Relaxed structures from a DFT study of Cr on Mo's site beside an adatom of H in free-standing monolayer 2H-MoTe2

They can include metastable forms and reference structures, such as a clean host or a free molecule. Learned potentials proposed many of the starting structures, and made any amorphous part.

A slab (CrHMo35Te72, charge -2, net moment 5 μB), relaxed in r2SCAN+rVV10:
109
Lattice="21.2375 0 0 -10.6187 18.3922 0 0 0 20" pbc="T T F"
Te -1.778 5.211 8.115
Te -7 14.251 8.086
Te 3.522 2.043 8.167
Te 7.075 2.041 8.176
Te 10.628 2.048 8.193
Te 14.183 2.024 8.236
Te -0.035 2.106 8.236
Te 1.762 5.143 8.17
Te 5.303 5.117 8.178
Te 8.854 5.114 8.178
Te 12.404 5.101 8.207
Te 15.951 5.087 8.235
Te -3.545 8.191 8.182
Te 0.001 8.201 8.176
Te 3.541 8.19 8.161
Te 7.082 8.183 8.178
Te 10.619 8.189 8.2
Te 14.158 8.169 8.184
Te -5.303 11.228 8.182
Te -1.77 11.243 8.157
Te 1.758 11.24 8.16
Te 5.304 11.241 8.204
Te 8.837 11.272 8.205
Te 12.387 11.259 8.193
Te -3.524 14.297 8.171
Te -0.009 14.296 8.17
Te 3.507 14.287 8.204
Te 7.003 14.287 8.156
Te -8.824 17.317 8.236
Te -5.291 17.348 8.159
Te -1.771 17.366 8.156
Te 1.742 17.362 8.192
Te 10.598 14.384 8.3
Te 5.261 17.328 8.273
Te 17.752 1.987 8.365
Te 8.85 17.414 8.42
Mo 3.624 0.006 9.962
Cr 0.186 0.123 9.998
Mo 1.812 3.135 9.973
Mo 5.298 3.065 9.959
Mo 8.845 3.07 9.969
Mo 12.394 3.056 10.002
Mo 15.917 3.067 10.048
Mo -1.755 3.339 10.012
Mo 7.083 6.139 9.967
Mo 10.618 6.131 9.981
Mo 14.164 6.147 9.995
Mo -3.5 6.177 9.994
Mo -0.019 6.169 9.971
Mo 3.531 6.168 9.962
Mo -1.774 9.227 9.967
Mo 1.778 9.216 9.962
Mo 5.303 9.184 9.973
Mo 8.832 9.212 9.983
Mo 12.407 9.208 9.981
Mo 15.924 9.195 9.977
Mo 3.497 12.237 9.979
Mo 10.621 12.243 9.995
Mo -7.05 12.279 9.975
Mo -3.521 12.254 9.963
Mo -0.011 12.252 9.963
Mo 7.053 12.286 10.008
Mo -8.607 15.188 9.987
Mo 5.257 15.246 10.035
Mo -5.304 15.29 9.963
Mo -1.763 15.33 9.961
Mo 1.726 15.312 9.984
Mo -3.525 18.367 9.957
Mo -0.033 18.381 9.974
Mo 3.456 18.359 10.028
Mo 8.633 15.218 10.054
Mo 6.913 18.298 10.193
Te 7.066 2.036 11.744
Te 5.299 5.112 11.745
Te 10.647 14.349 11.727
Te -8.775 17.319 11.731
Te 9.041 17.376 11.711
Te 3.537 2.043 11.759
Te 10.598 2.041 11.768
Te 14.142 2.032 11.817
Te 0.004 2.125 11.762
Te 17.786 2.143 11.789
Te 8.842 5.11 11.765
Te 12.389 5.114 11.778
Te 15.945 5.143 11.791
Te 1.773 5.15 11.765
Te -3.536 8.215 11.776
Te 0.006 8.21 11.754
Te 3.532 8.183 11.767
Te 7.074 8.172 11.769
Te 10.619 8.187 11.762
Te 14.16 8.186 11.784
Te -5.293 11.236 11.761
Te -1.77 11.247 11.77
Te 1.741 11.227 11.774
Te 5.283 11.217 11.768
Te 8.845 11.25 11.785
Te 12.405 11.253 11.774
Te 3.455 14.241 11.793
Te -3.522 14.298 11.751
Te -0.033 14.285 11.768
Te -5.284 17.35 11.76
Te 1.674 17.345 11.797
Te -1.791 17.361 11.769
Te -1.751 5.251 11.867
Te 6.984 14.248 11.914
Te -6.975 14.25 11.863
Te 5.058 17.223 11.868
H 6.94 18.17 11.879

A slab (CrHMo35Te72, charge -2, net moment 5 μB), relaxed in HSE06:
109
Lattice="21.0747 0 0 -10.5374 18.2512 0 0 0 20" pbc="T T F"
Te -8.614 17.127 7.416
Te 3.52 2.03 7.521
Te 7.049 2.022 7.541
Te -0.011 2.193 7.478
Te 5.27 5.087 7.545
Te -1.774 5.191 7.47
Te 1.762 5.157 7.506
Te 3.515 8.143 7.546
Te -6.962 14.137 7.519
Te -5.187 17.205 7.51
Te -1.725 17.224 7.549
Te 10.555 2.023 7.566
Te 14.072 1.995 7.609
Te 8.793 5.074 7.561
Te 12.311 5.059 7.587
Te 15.822 5.054 7.587
Te -3.522 8.135 7.571
Te 7.029 8.122 7.567
Te 10.538 8.121 7.582
Te 14.05 8.11 7.574
Te 0.001 8.156 7.556
Te -5.259 11.143 7.568
Te 5.251 11.15 7.581
Te -1.751 11.162 7.558
Te 1.751 11.167 7.565
Te 8.763 11.176 7.614
Te 12.288 11.163 7.587
Te -3.481 14.178 7.557
Te 0.009 14.187 7.566
Te 3.503 14.185 7.622
Te 6.969 14.184 7.606
Te 1.753 17.224 7.592
Te 5.223 17.179 7.575
Te 17.602 1.945 7.702
Te 10.488 14.233 7.663
Te 8.896 17.308 8.002
Cr 0.554 0.246 9.159
Mo 5.281 3.041 9.305
Mo 8.792 3.041 9.339
Mo 1.796 3.158 9.278
Mo -1.748 3.304 9.329
Mo -0.014 6.127 9.325
Mo 3.505 6.126 9.325
Mo 7.028 6.087 9.339
Mo 1.762 9.148 9.346
Mo -1.756 9.151 9.35
Mo -8.641 15.128 9.335
Mo -5.235 15.19 9.329
Mo -1.738 15.203 9.348
Mo -6.919 18.219 9.278
Mo -3.474 18.234 9.326
Mo 10.528 -0.002 9.357
Mo 12.296 3.022 9.369
Mo 15.792 3.054 9.39
Mo -3.492 6.115 9.356
Mo 10.542 6.083 9.356
Mo 14.068 6.091 9.365
Mo -5.273 9.132 9.36
Mo 5.26 9.118 9.356
Mo 8.771 9.122 9.368
Mo 12.303 9.125 9.365
Mo 3.488 12.137 9.379
Mo -6.995 12.156 9.36
Mo -3.498 12.158 9.351
Mo -0.006 12.167 9.358
Mo 6.96 12.152 9.398
Mo 10.547 12.152 9.389
Mo 1.724 15.196 9.38
Mo 5.229 15.192 9.437
Mo 3.492 18.203 9.402
Mo 8.619 15.047 9.5
Mo 6.769 18.12 9.5
Te 3.498 2.019 11.049
Te -0.002 2.058 11.017
Te 7.017 2.024 11.104
Te 10.526 2.028 11.143
Te 17.63 2.051 11.114
Te 1.756 5.103 11.112
Te 5.256 5.06 11.099
Te 8.776 5.065 11.128
Te 12.301 5.067 11.139
Te -3.51 8.135 11.141
Te 0.006 8.133 11.124
Te 3.504 8.11 11.137
Te 7.018 8.096 11.14
Te 10.539 8.109 11.143
Te -5.252 11.151 11.148
Te -1.757 11.157 11.148
Te -3.498 14.193 11.128
Te -8.713 17.217 11.086
Te -5.237 17.231 11.112
Te -1.76 17.231 11.138
Te 14.05 2.018 11.165
Te 15.826 5.086 11.154
Te -1.738 5.174 11.204
Te 14.055 8.113 11.152
Te 1.731 11.141 11.157
Te 5.229 11.106 11.172
Te 8.771 11.147 11.157
Te 12.314 11.149 11.155
Te -6.956 14.174 11.165
Te -0.023 14.182 11.158
Te 3.452 14.154 11.176
Te 10.596 14.2 11.153
Te 1.703 17.226 11.166
Te 6.907 14.086 11.281
Te 5.108 17.171 11.316
Te 8.659 17.153 11.256
H 7.749 16.605 12.584

A slab (CrHMo35Te72, charge -2, net moment 5 μB), relaxed in HSE06:
109
Lattice="21.0747 0 0 -10.5374 18.2512 0 0 0 20" pbc="T T F"
Te -1.76 5.18 8.11
Te -6.94 14.133 8.089
Te 3.501 2.024 8.169
Te 7.027 2.022 8.177
Te 10.552 2.029 8.198
Te 14.077 2.003 8.24
Te -0.029 2.105 8.227
Te 15.832 5.044 8.241
Te 1.754 5.109 8.17
Te 5.269 5.077 8.18
Te 8.792 5.073 8.179
Te 12.313 5.059 8.211
Te -3.516 8.129 8.185
Te 0.005 8.141 8.179
Te 3.518 8.127 8.162
Te 7.032 8.117 8.181
Te 10.541 8.123 8.209
Te 14.052 8.102 8.187
Te -5.259 11.136 8.188
Te -1.753 11.155 8.159
Te 1.747 11.151 8.163
Te 5.266 11.151 8.212
Te 8.77 11.181 8.212
Te 12.296 11.168 8.199
Te -3.491 14.181 8.173
Te -0.005 14.182 8.175
Te 3.479 14.171 8.207
Te 6.946 14.17 8.162
Te -8.739 17.174 8.228
Te -5.242 17.208 8.162
Te -1.753 17.228 8.155
Te 1.727 17.224 8.194
Te 10.516 14.269 8.315
Te 5.213 17.186 8.278
Te 17.62 1.965 8.375
Te 8.768 17.272 8.421
Mo 3.605 0.001 9.956
Cr 0.195 0.124 9.992
Mo 5.264 3.038 9.951
Mo 8.781 3.046 9.963
Mo 12.303 3.029 9.998
Mo 15.797 3.04 10.046
Mo 1.806 3.118 9.965
Mo -1.735 3.329 10.004
Mo -3.469 6.132 9.99
Mo -0.013 6.126 9.965
Mo 3.509 6.123 9.956
Mo 7.036 6.088 9.963
Mo 10.54 6.078 9.978
Mo 14.058 6.099 9.993
Mo 1.77 9.144 9.958
Mo 5.265 9.106 9.97
Mo 8.765 9.138 9.982
Mo 12.319 9.133 9.98
Mo 15.803 9.118 9.975
Mo -1.758 9.157 9.963
Mo 3.468 12.139 9.978
Mo 10.542 12.137 9.996
Mo -6.992 12.177 9.974
Mo -3.487 12.156 9.96
Mo -0.009 12.153 9.96
Mo 7.001 12.184 10.009
Mo -8.529 15.067 9.984
Mo 5.209 15.118 10.035
Mo -5.254 15.165 9.958
Mo -1.748 15.21 9.956
Mo 1.716 15.192 9.982
Mo -3.489 18.223 9.95
Mo -0.033 18.235 9.969
Mo 3.423 18.212 10.026
Mo 8.556 15.095 10.057
Mo 6.843 18.149 10.192
Te 3.515 2.025 11.743
Te 7.016 2.017 11.73
Te 5.263 5.069 11.73
Te 0.01 8.148 11.742
Te -5.247 11.145 11.75
Te -3.489 14.184 11.741
Te 10.569 14.235 11.713
Te -8.691 17.179 11.73
Te -5.235 17.212 11.745
Te 8.96 17.24 11.708
Te 10.519 2.022 11.754
Te 14.034 2.011 11.808
Te 0.011 2.125 11.756
Te 17.662 2.125 11.769
Te 1.765 5.114 11.751
Te 8.778 5.066 11.755
Te 12.297 5.071 11.768
Te 15.828 5.101 11.779
Te 3.509 8.117 11.758
Te 7.022 8.103 11.761
Te 10.541 8.119 11.75
Te 14.056 8.119 11.777
Te -3.505 8.151 11.765
Te 1.729 11.136 11.765
Te 5.242 11.124 11.759
Te -1.753 11.158 11.762
Te 8.778 11.158 11.779
Te 12.315 11.161 11.767
Te 3.425 14.123 11.788
Te -0.031 14.172 11.756
Te -1.775 17.224 11.759
Te 1.656 17.209 11.788
Te -1.732 5.217 11.858
Te -6.913 14.135 11.854
Te 6.925 14.129 11.911
Te 5.006 17.08 11.861
H 6.855 18.031 11.875

A slab (CrHMo35Te72, charge -2, net moment 1 μB), relaxed in HSE06:
109
Lattice="21.0747 0 0 -10.5374 18.2512 0 0 0 20" pbc="T T F"
Te -0.007 2.183 7.448
Te -8.608 17.155 7.432
Te 3.516 2.025 7.535
Te 7.046 2.023 7.536
Te -1.772 5.137 7.519
Te 1.768 5.148 7.499
Te 5.275 5.09 7.538
Te 3.517 8.139 7.549
Te -6.933 14.135 7.49
Te -3.464 14.17 7.545
Te -5.168 17.197 7.497
Te -1.72 17.222 7.546
Te 10.55 2.028 7.562
Te 14.057 2.003 7.611
Te 8.791 5.08 7.559
Te 12.302 5.069 7.576
Te 15.81 5.061 7.584
Te -3.516 8.121 7.562
Te 0.002 8.138 7.555
Te 7.031 8.13 7.561
Te 10.537 8.135 7.582
Te 14.048 8.117 7.571
Te -5.254 11.138 7.566
Te -1.743 11.149 7.555
Te 1.757 11.16 7.56
Te 5.258 11.158 7.587
Te 8.766 11.193 7.608
Te 12.285 11.18 7.579
Te 0.014 14.18 7.559
Te 3.502 14.192 7.62
Te 6.956 14.191 7.577
Te 1.747 17.222 7.574
Te 5.229 17.199 7.604
Te 17.558 1.97 7.65
Te 10.486 14.276 7.688
Te 8.88 17.303 7.972
Cr 0.499 0.259 9.154
Mo 8.787 3.042 9.335
Mo 5.286 3.051 9.302
Mo -1.772 3.182 9.334
Mo 1.768 3.157 9.279
Mo 0.008 6.11 9.326
Mo 3.51 6.114 9.323
Mo 7.027 6.097 9.336
Mo -1.757 9.136 9.346
Mo 1.759 9.141 9.344
Mo -3.488 12.156 9.344
Mo -8.578 15.134 9.323
Mo -5.211 15.182 9.32
Mo -1.73 15.195 9.341
Mo -6.893 18.195 9.275
Mo -3.471 18.231 9.32
Mo 12.284 3.04 9.364
Mo 15.794 3.058 9.386
Mo -3.504 6.112 9.355
Mo 10.541 6.092 9.352
Mo 14.053 6.095 9.36
Mo -5.263 9.122 9.355
Mo 5.266 9.118 9.353
Mo 8.766 9.139 9.365
Mo 12.306 9.144 9.36
Mo 3.487 12.142 9.376
Mo -6.994 12.166 9.35
Mo 0.002 12.159 9.354
Mo 6.973 12.175 9.398
Mo 10.545 12.16 9.385
Mo 1.719 15.204 9.374
Mo 5.237 15.19 9.433
Mo -0.003 18.248 9.351
Mo 3.463 18.203 9.394
Mo 8.555 15.054 9.501
Mo 6.804 18.205 9.496
Te 3.499 2.011 11.031
Te 7.016 2.023 11.1
Te 10.522 2.03 11.136
Te 0.017 2.054 11.052
Te 1.764 5.095 11.12
Te 5.261 5.062 11.1
Te 8.775 5.07 11.121
Te 12.293 5.076 11.14
Te -3.506 8.124 11.143
Te 0.005 8.118 11.122
Te 3.506 8.106 11.13
Te 7.02 8.103 11.141
Te 10.54 8.123 11.135
Te 14.053 8.12 11.145
Te -5.249 11.148 11.135
Te -1.751 11.147 11.141
Te -3.483 14.185 11.124
Te 10.598 14.248 11.118
Te -8.711 17.23 11.056
Te -5.217 17.218 11.114
Te -1.754 17.228 11.128
Te 14.035 2.023 11.152
Te 17.584 2.079 11.159
Te -1.738 5.127 11.158
Te 15.812 5.092 11.15
Te 1.736 11.136 11.155
Te 5.234 11.113 11.163
Te 8.776 11.163 11.158
Te 12.315 11.168 11.151
Te -6.929 14.172 11.172
Te -0.019 14.176 11.153
Te 3.449 14.163 11.17
Te 1.697 17.225 11.17
Te 6.889 14.095 11.309
Te 5.115 17.193 11.275
Te 8.644 17.179 11.26
H 7.696 16.651 12.568

A slab (CrHMo35Te72, net moment 1 μB), relaxed in r2SCAN+rVV10:
109
Lattice="21.2375 0 0 -10.6187 18.3922 0 0 0 20" pbc="T T F"
Te 3.652 2.108 8.126
Te 10.639 2.048 8.204
Te 14.163 2.038 8.202
Te 17.699 2.024 8.206
Te 7.124 2.056 8.209
Te -1.754 5.095 8.188
Te 1.792 5.083 8.197
Te 5.343 5.14 8.209
Te 8.877 5.124 8.2
Te 12.408 5.115 8.206
Te 15.946 5.104 8.212
Te -3.534 8.169 8.205
Te 0.005 8.151 8.216
Te 3.542 8.168 8.2
Te 7.093 8.188 8.203
Te 10.635 8.187 8.206
Te 14.17 8.18 8.201
Te -5.311 11.246 8.205
Te -1.777 11.234 8.203
Te 1.757 11.228 8.204
Te 5.295 11.227 8.203
Te 8.848 11.246 8.201
Te 12.393 11.256 8.211
Te -7.082 14.325 8.188
Te -3.556 14.32 8.216
Te -0.016 14.299 8.204
Te 3.515 14.29 8.202
Te 7.042 14.278 8.196
Te 10.604 14.315 8.206
Te 8.782 17.331 8.197
Te -5.32 17.402 8.197
Te -1.773 17.375 8.2
Te 1.753 17.363 8.203
Te 5.268 17.35 8.196
Te 0.018 1.983 8.273
Te -8.892 17.416 8.273
Mo 7.086 0.007 10
Mo 10.611 0.002 9.999
Mo 3.593 0.127 10
H 2.056 1.186 9.999
Mo 1.907 3.046 10
Mo 5.355 3.09 10
Mo 8.883 3.084 9.999
Mo 12.405 3.068 9.999
Mo 15.933 3.051 9.999
Mo 19.445 3.086 10
Mo -3.511 6.125 9.999
Mo 0.016 6.086 10
Mo 3.55 6.132 10
Mo 7.114 6.15 9.999
Mo 10.638 6.141 9.999
Mo 14.175 6.14 9.999
Mo -5.304 9.198 9.999
Mo -1.771 9.19 9.999
Mo 1.778 9.185 9.999
Mo 5.308 9.187 9.999
Mo 8.86 9.208 9.999
Mo 12.405 9.205 9.999
Mo 3.524 12.249 9.998
Mo 7.063 12.244 9.998
Mo -7.069 12.288 9.999
Mo -3.544 12.262 9.999
Mo -0.012 12.254 9.999
Mo 10.609 12.271 9.999
Mo -1.775 15.338 9.999
Mo 1.752 15.318 9.999
Mo 5.281 15.309 9.998
Mo 8.797 15.288 9.999
Mo 12.396 15.295 10
Mo -5.339 15.361 10
Cr 10.44 18.288 9.999
Mo 3.517 18.385 9.999
Mo 7.02 18.365 9.999
Te 0.018 1.982 11.726
Te -8.892 17.415 11.726
Te 10.639 2.048 11.795
Te 14.163 2.038 11.796
Te 17.699 2.024 11.793
Te 7.124 2.056 11.791
Te -1.754 5.095 11.811
Te 1.792 5.083 11.802
Te 5.344 5.14 11.79
Te 8.877 5.124 11.798
Te 12.408 5.115 11.792
Te 15.945 5.103 11.787
Te -3.534 8.169 11.794
Te 0.005 8.151 11.783
Te 3.543 8.168 11.798
Te 7.093 8.189 11.794
Te 10.634 8.187 11.792
Te 14.17 8.18 11.797
Te -5.311 11.246 11.794
Te -1.777 11.234 11.795
Te 1.757 11.228 11.794
Te 5.295 11.228 11.794
Te 8.847 11.246 11.795
Te 12.393 11.256 11.787
Te -7.083 14.324 11.811
Te -3.556 14.32 11.783
Te -0.015 14.299 11.794
Te 3.516 14.29 11.794
Te 7.041 14.278 11.801
Te 10.603 14.315 11.792
Te 5.268 17.35 11.801
Te 8.781 17.33 11.801
Te -5.32 17.402 11.803
Te -1.773 17.375 11.799
Te 1.753 17.363 11.794
Te 3.652 2.108 11.874

A slab (CrHMo35Te72, net moment 1 μB), relaxed in HSE06:
109
Lattice="21.0747 0 0 -10.5374 18.2512 0 0 0 20" pbc="T T F"
Te 3.62 2.089 8.14
Te 7.069 2.039 8.218
Te 10.557 2.032 8.214
Te 14.054 2.021 8.212
Te 17.567 2.006 8.223
Te -1.742 5.067 8.191
Te 1.779 5.051 8.203
Te 5.3 5.101 8.219
Te 8.807 5.085 8.21
Te 12.312 5.076 8.217
Te 15.822 5.065 8.222
Te -3.508 8.109 8.213
Te 0.005 8.091 8.226
Te 3.514 8.108 8.208
Te 7.038 8.126 8.214
Te 10.551 8.124 8.217
Te 14.059 8.117 8.209
Te -1.764 11.149 8.211
Te 1.741 11.142 8.214
Te 5.25 11.138 8.215
Te -5.269 11.158 8.213
Te 8.777 11.16 8.212
Te 12.297 11.17 8.221
Te -7.021 14.209 8.19
Te -3.528 14.209 8.225
Te -0.018 14.188 8.214
Te 3.482 14.177 8.213
Te 6.974 14.16 8.204
Te 10.521 14.209 8.223
Te -1.759 17.24 8.207
Te 1.734 17.228 8.214
Te 5.213 17.211 8.205
Te 8.688 17.183 8.198
Te -5.273 17.266 8.203
Te 0.021 1.99 8.27
Te -8.804 17.274 8.27
Mo 7.034 0.004 10
Mo 10.526 0.001 10.002
Mo 3.575 0.121 10
H 2.037 1.176 9.999
Mo 1.893 3.035 10
Mo 12.31 3.043 10.002
Mo 15.808 3.029 10.002
Mo -1.773 3.082 10.001
Mo 5.313 3.066 10
Mo 8.814 3.06 10.001
Mo 0.013 6.042 10.001
Mo -3.485 6.082 10.001
Mo 3.52 6.09 10.001
Mo 7.058 6.103 10.002
Mo 10.555 6.094 10.002
Mo 14.066 6.094 10.001
Mo -5.266 9.127 10.001
Mo -1.759 9.122 10.001
Mo 1.764 9.116 10.002
Mo 5.265 9.114 10.003
Mo 8.79 9.139 10.002
Mo 12.31 9.134 10.001
Mo 7.003 12.146 10.003
Mo -7.014 12.192 10.001
Mo -3.516 12.167 10.001
Mo -0.015 12.159 10.002
Mo 3.492 12.153 10.003
Mo 10.527 12.175 10.002
Mo -8.754 15.174 10.001
Mo -5.298 15.241 10
Mo -1.761 15.221 10.001
Mo 1.734 15.199 10.003
Mo 5.23 15.187 10.003
Mo 8.709 15.16 10.002
Mo 3.483 18.243 10.003
Mo 6.947 18.213 10.002
Cr 10.363 18.151 10.001
Te 0.021 1.99 11.731
Te -8.803 17.274 11.731
Te 7.068 2.039 11.784
Te 10.556 2.032 11.79
Te 14.054 2.022 11.792
Te 17.567 2.007 11.781
Te -1.742 5.066 11.811
Te 1.779 5.05 11.798
Te 5.3 5.1 11.783
Te 8.807 5.084 11.794
Te 12.312 5.076 11.787
Te 15.823 5.066 11.781
Te -3.509 8.109 11.789
Te 0.004 8.091 11.776
Te 3.514 8.106 11.796
Te 7.038 8.125 11.791
Te 10.552 8.124 11.787
Te 14.06 8.118 11.793
Te -1.765 11.148 11.792
Te 1.74 11.141 11.791
Te 5.25 11.138 11.791
Te -5.269 11.158 11.788
Te 8.778 11.16 11.793
Te 12.298 11.17 11.781
Te -7.02 14.209 11.81
Te -3.529 14.209 11.776
Te -0.019 14.188 11.79
Te 3.481 14.178 11.793
Te 6.975 14.16 11.802
Te 10.522 14.21 11.78
Te -1.76 17.24 11.795
Te 1.733 17.229 11.791
Te 5.214 17.211 11.801
Te 8.689 17.183 11.806
Te -5.274 17.266 11.797
Te 3.62 2.089 11.86

A slab (CrHMo35Te72, net moment 1 μB), relaxed in HSE06:
109
Lattice="21.0747 0 0 -10.5374 18.2512 0 0 0 20" pbc="T T F"
Te 3.529 2.035 7.538
Te -0.001 2.137 7.491
Te 1.769 5.121 7.533
Te -8.687 17.183 7.488
Te -5.217 17.222 7.534
Te 7.044 2.029 7.551
Te 10.548 2.03 7.571
Te 14.055 2.022 7.604
Te 17.554 1.997 7.624
Te -1.772 5.099 7.567
Te 5.278 5.086 7.552
Te 8.79 5.076 7.568
Te 12.298 5.07 7.581
Te 15.804 5.064 7.591
Te -3.517 8.118 7.577
Te -0.001 8.127 7.568
Te 3.518 8.133 7.562
Te 7.032 8.121 7.571
Te 10.539 8.116 7.58
Te 14.049 8.113 7.586
Te -5.265 11.147 7.577
Te -1.752 11.157 7.575
Te 1.761 11.164 7.574
Te 5.268 11.158 7.581
Te 8.779 11.163 7.607
Te 12.288 11.155 7.59
Te -7.009 14.169 7.572
Te -3.499 14.187 7.567
Te 0.011 14.194 7.574
Te 3.527 14.204 7.615
Te 7.018 14.197 7.611
Te 10.505 14.204 7.623
Te -1.736 17.232 7.562
Te 1.759 17.235 7.581
Te 5.265 17.231 7.61
Te 8.828 17.265 7.83
Cr 0.306 0.173 9.213
Mo 5.282 3.049 9.327
Mo 8.787 3.043 9.35
Mo 1.782 3.103 9.311
Mo 0.006 6.095 9.347
Mo 3.518 6.104 9.341
Mo 7.028 6.089 9.35
Mo -5.252 15.21 9.347
Mo -6.961 18.24 9.311
Mo -3.492 18.248 9.341
Mo 10.539 0.002 9.361
Mo 12.288 3.045 9.372
Mo 15.805 3.049 9.394
Mo -1.775 3.089 9.363
Mo -3.517 6.099 9.371
Mo 10.541 6.087 9.363
Mo 14.049 6.086 9.373
Mo -5.265 9.128 9.37
Mo -1.757 9.13 9.362
Mo 1.759 9.135 9.356
Mo 5.271 9.127 9.361
Mo 8.781 9.12 9.372
Mo 12.293 9.126 9.373
Mo -7.015 12.154 9.371
Mo -3.509 12.166 9.362
Mo 0.004 12.17 9.364
Mo 3.511 12.155 9.377
Mo 7 12.159 9.39
Mo 10.546 12.167 9.394
Mo -8.755 15.175 9.364
Mo -1.748 15.206 9.356
Mo 1.745 15.214 9.377
Mo 5.279 15.216 9.418
Mo 3.492 18.236 9.39
Mo 17.438 0.004 9.473
Mo 8.726 15.1 9.473
Te 0.019 2.049 11.097
Te 3.516 2.028 11.092
Te 7.023 2.03 11.126
Te 10.527 2.031 11.149
Te 1.77 5.084 11.132
Te 5.269 5.067 11.125
Te 8.777 5.069 11.14
Te 0.005 8.115 11.141
Te 3.512 8.111 11.142
Te 7.022 8.102 11.15
Te -1.754 11.155 11.15
Te -3.506 14.198 11.143
Te -8.752 17.245 11.101
Te -5.248 17.242 11.132
Te -1.758 17.237 11.142
Te 14.034 2.034 11.167
Te 17.57 2.075 11.195
Te -1.746 5.102 11.154
Te 12.289 5.073 11.157
Te 15.803 5.087 11.167
Te -3.508 8.122 11.159
Te 10.537 8.106 11.158
Te 14.052 8.114 11.158
Te 1.748 11.147 11.157
Te 5.251 11.127 11.17
Te 8.778 11.139 11.165
Te 12.308 11.143 11.169
Te -5.257 11.152 11.159
Te 6.968 14.122 11.237
Te -6.993 14.19 11.151
Te -0.009 14.192 11.157
Te 3.49 14.183 11.166
Te 10.581 14.18 11.197
Te 1.724 17.236 11.169
Te 5.176 17.226 11.238
Te 8.675 17.176 11.285
H 7.66 16.589 12.512

A slab (CrHMo35Te72, net moment 1 μB), relaxed in HSE06:
109
Lattice="21.0747 0 0 -10.5374 18.2512 0 0 0 20" pbc="T T F"
Te 3.512 2.019 8.181
Te 7.031 2.024 8.169
Te 10.539 2.029 8.187
Te 14.044 2.016 8.224
Te -1.759 5.094 8.161
Te 1.758 5.081 8.157
Te 5.268 5.069 8.175
Te 8.782 5.071 8.175
Te 12.294 5.064 8.19
Te 15.806 5.063 8.214
Te -3.514 8.11 8.175
Te 0.003 8.109 8.179
Te 3.52 8.115 8.167
Te 7.029 8.114 8.169
Te 10.536 8.114 8.179
Te 14.046 8.109 8.177
Te -5.261 11.142 8.17
Te -1.75 11.147 8.165
Te 1.759 11.148 8.164
Te 5.275 11.156 8.184
Te 8.777 11.168 8.192
Te 12.293 11.157 8.177
Te -6.994 14.171 8.163
Te -3.498 14.182 8.168
Te 0.006 14.187 8.176
Te 3.512 14.189 8.203
Te 7.013 14.208 8.194
Te 10.534 14.218 8.205
Te -8.718 17.206 8.185
Te -5.228 17.218 8.155
Te -1.747 17.229 8.167
Te 1.74 17.231 8.189
Te 5.234 17.227 8.249
Te -0.016 2.023 8.254
Te 17.545 2.017 8.279
Te 8.768 17.302 8.343
Mo 5.278 3.035 9.957
Mo 8.776 3.042 9.963
Mo 12.283 3.042 9.988
Mo 1.796 3.101 9.972
Mo 15.777 3.053 10.023
Mo -1.796 3.152 10.005
Mo -3.493 6.104 9.98
Mo 0.005 6.078 9.965
Mo 3.506 6.093 9.957
Mo 7.026 6.089 9.958
Mo 10.534 6.085 9.967
Mo 14.039 6.097 9.977
Mo -5.268 9.122 9.963
Mo -1.759 9.13 9.958
Mo 1.766 9.13 9.955
Mo 5.275 9.122 9.961
Mo 8.777 9.127 9.965
Mo 12.295 9.131 9.964
Mo 3.501 12.145 9.969
Mo -7.009 12.155 9.962
Mo -3.501 12.157 9.956
Mo 0.004 12.155 9.958
Mo 7.014 12.18 9.984
Mo 10.547 12.171 9.973
Mo -8.719 15.164 9.974
Mo -5.247 15.196 9.958
Mo -1.751 15.202 9.959
Mo 1.74 15.204 9.978
Mo 5.258 15.182 10.014
Mo 8.749 15.156 10.014
Cr -10.374 18.224 9.994
Mo -6.944 18.226 9.962
Mo -3.493 18.24 9.956
Mo -0.016 18.243 9.971
Mo 3.451 18.229 10.016
Mo 17.425 0 10.125
Te 0.016 2.039 11.731
Te 3.527 2.02 11.744
Te 7.026 2.022 11.746
Te 5.268 5.069 11.738
Te 8.774 5.072 11.749
Te 0.008 8.119 11.738
Te 3.517 8.113 11.746
Te 10.535 8.116 11.75
Te -5.256 11.146 11.749
Te -1.752 11.149 11.749
Te -3.499 14.18 11.746
Te 8.905 17.248 11.73
Te 10.515 2.027 11.759
Te 14.011 2.029 11.796
Te 17.568 2.179 11.816
Te -1.739 5.139 11.804
Te 1.767 5.093 11.77
Te 12.282 5.081 11.764
Te 15.797 5.115 11.772
Te -3.51 8.131 11.758
Te 7.026 8.109 11.752
Te 14.045 8.125 11.758
Te 1.748 11.137 11.756
Te 5.264 11.137 11.756
Te 8.785 11.152 11.754
Te 12.304 11.152 11.754
Te 3.473 14.146 11.77
Te -6.978 14.167 11.765
Te -0.013 14.175 11.753
Te 7.013 14.171 11.816
Te 10.569 14.189 11.769
Te 5.068 17.128 11.845
Te -8.68 17.203 11.766
Te -5.221 17.216 11.761
Te -1.764 17.224 11.755
Te 1.684 17.217 11.786
H 6.817 18.233 11.84
